First-principles data

We ran PET-MAD-S 1.6+D3(BJ) (machine-learned potential) on HfSnSi2O8 (Cmmm) and found that its relative energy vs. Immm ordering is 0.641 meV/atom.